DFT results

a-InGaZnO4 obtained at a quenching rate of 3 K ps⁻¹, O atom (bonded to 3 Ga; 2.21 Å from the defect) at an O vacancy holding one H (charge -1; as H on metal; the missing O was bonded to 1 In, 1 Ga and 2 Zn; nearest metals Ga at 1.2 Å, Ga at 1.7 Å, Ga at 2.8 Å, Zn at 3.0 Å and In at 3.3 Å); HSE06 on r2SCAN geometries (remark: such values missed their lab check; a learned potential made the glass; it may ionize in a larger cell; metals trap two of the electrons, and in HSE06 such forms are almost never as stable as charge +1); ¹⁷O C_Q: 6.02 MHz
OH-terminated amorphous SiO2 (4.1 OH nm⁻²), reaction EtOH → OEt* + H* (by O-H scission, opening one of the surface's Si-O bonds; EtOH = ethanol), 1.45 nm² of surface per supercell; HSE06-D3(BJ)//r2SCAN+rVV10 (remark: r2SCAN+rVV10 missed its lab check on barriers; a lower path may exist; one patch of a glass that a learned potential made; the slab has a lower form); activation energy from the adsorbed state: 1.46 eV; ΔETS (vs. separated reactants): 0.45 eV